Computed values

Al1 Ba1 Mg1 Pd1(11-20) (R3m), 8.9 Å film; HSE12s; E_vac − EF: 2.9 eV
Bi1 Ni1 Sn6(110) (C2/m), 17.1 Å film; SG4; E_vac − EF: 4.1 eV
Nb1 Ta10, slab cut parallel to the (001) plane, about 7 Å thick ({510} on the underlying cubic axes), with W for the outermost Ta; vdW-DF3-opt1; E_vac − EF: 4.2 eV
As1 Ni5 Zn2(100) (I4/mmm), 3.6 Å film; r2SCAN meta-GGA; E_vac − EF: 4.7 eV
Li1 Tl1(110) (Pm-3m), 7.2 Å film; rev-vdW-DF2 (remark: doubtful); E_vac − EF: 3.9 eV
BaSrF2, (11-20) film, about 9 Å thick (on the ordered crystal's own axes), with Mg for the outermost Ba; r2SCAN meta-GGA; E_vac − EF: 2.5 eV
Ga3 Pd1 Sc2(10-10) (P6_3/mmc), 13.7 Å film; r2SCAN meta-GGA; E_vac − EF: 3.5 eV
FePt3Ga (C2/c), (010) surface, 14.5 Å film; HSE06 hybrid DFT; E_vac − EF: 5.1 eV
Rh2 Sn1(110) (Pnma), 6.7 Å film; HSE06 hybrid DFT; E_vac − EF: 4.4 eV
Bi1 La3 N1 P1(001) (P2_1/m), 9.3 Å film; WC; E_vac − EF: 2.5 eV
Al1 La5 Mg4(110) (P4/mmm), 5.5 Å film; r2SCAN meta-GGA; E_vac − EF: 2.9 eV
Pd1 V1(110) (Pnma), 7.9 Å film; HSE06 hybrid DFT; E_vac − EF: 4.1 eV
Sn2 Ta1(0001) (P6_222), 9.8 Å film; optPBE-vdW; E_vac − EF: 4.4 eV
Cu4 Pd1 Pt5(110) (P4/mmm), 7.7 Å film; DFT (PBEsol); E_vac − EF: 5.4 eV
Ag2 Ca1 In1(110) (Fm-3m), 4.9 Å film; DFT (PBEsol) (remark: doubtful); E_vac − EF: 3.2 eV
Hf3 Se10 Ti1 Zr1, Cl_Se (site 2 of 10) in a sheet, 1 in 20; r2SCAN+D3(BJ)-ATM; E_vac − EF: 5.1 eV